[r2SCAN] W3VS6Se2 (space group Imm2), neutral Se-on-W antisite (next to 6 S), 24-atom cell: density of states within about 0.4 eV of the Fermi energy = 0.242 states/eV per atom
[HSE12] Cu3 O2 Se2 Sr2 (space group I4/mmm), Cu_i (q = 0) center, 36-atom supercell (remark: doubtful: a missing or small moment may come from starting with too little spin, or none): density of states within about 0.4 eV of the Fermi energy = 0.048 states/eV per atom